At the r²SCAN+rVV10 level, Ca3Mn2Ag2Bi4 (C2) shows a theoretical density of 7.09 g/cm^3 and an atomization energy per atom of 3.20 eV per atom.
According to harmonic phonons (r²SCAN+U, with PBEsol+U's Born charges), Co1 Ni1 O6 Pt2 (Cmmm, no. 65) has a lowest optical phonon frequency at Γ from r2SCAN+U (negative if imaginary) of 94 cm^-1, a highest Γ-point phonon frequency without LO-TO splitting (r2SCAN+U) of 740 cm^-1, a r2SCAN+U frequency of the lowest cell-doubling zone-boundary phonon (imaginary modes listed as negative) of 57 cm^-1, a lowest phonon frequency ω_min in r2SCAN+U (negative if imaginary, otherwise set to 0) of 0 cm^-1, a maximum phonon frequency ω_max calculated with r²SCAN+U of 755 cm^-1 and an average phonon frequency (r2SCAN+U) of 409 cm^-1.
According to G₀W₀@r²SCAN, CdInCl3 (Pnma) has an offset of the lowest direct bandgap above the fundamental bandgap in one-shot GW before excitonic corrections of 0.21 eV.
At the r2SCAN meta-GGA level, Ba2MgMoO6 (R-3m) shows a theoretical density of 5.91 g/cm^3, a ΔE vs. competing phases of 45 meV atom⁻¹ and an atomization energy per atom of 5.69 eV per atom.
According to r2SCAN meta-GGA, Li1 Ni3 O4 (Immm, no. 71) has a maximum local magnetic moment of 1.59 μB, a magnetisation μ_0M of 0.17 T, a spin polarization ratio at the Fermi energy (absolute value) of 100 % and a min(E_non-FM) − E_FM of -89 meV per magnetic atom.
According to r²SCAN+U+V, Cl2 Co1 O2 Sr2 (I4/mmm, no. 139) (element: Co) has an average linear-response Hubbard U (r2SCAN) of 7.00 eV and a mean linear-response V (metal–ligand, r2SCAN) of 0.84 eV.
At the r2SCAN meta-GGA level, Au1 C1 Na1 O3 (C2/c, no. 15) shows a theoretical density of 5.71 g/cm^3 and an atomization energy per atom of 4.71 eV per atom.
According to r2SCAN meta-GGA, Al2 Ce2 Co15 (R-3m, no. 166) has a total magnetic moment per atom of 1.1 μ_B/atom.
At the r2SCAN meta-GGA level, ordered Ge0.5Si1.5MoN4 (P3m1, no. 156) shows an E_f of -0.9 eV per atom.
According to HSE06 hybrid DFT, I4 Li2 Mg1 (I-4, no. 82) has a theoretical VBM–CBM gap of 4.9 eV.
According to r2SCAN meta-GGA, La1 Li1 S2 (P3m1, no. 156) has a cell volume per atom of 26 Å^3/atom.
According to r2SCAN meta-GGA, Ti2NiC2 (I4/mmm) has an E_f of -0.7 eV per atom.
At the r2SCAN meta-GGA level, Al1 Na1 S2 (I-42d, no. 122) shows a total magnetic moment per atom of 0.0 μ_B/atom.
At the r²SCAN+U level, Ba1 Co4 O12 Ra3 (Pmm2, no. 25) shows a cell volume per atom of 14 Å^3/atom.
According to r²SCAN+rVV10, As1 Au1 F8 (P-1, no. 2) has an E_f of -1.8 eV per atom.
At the r2SCAN meta-GGA level, Ta2AlC MAX phase (P63/mmc) shows an incompressibility of 208 GPa. Experiment gives it a bulk modulus of 251 GPa (MAX phase).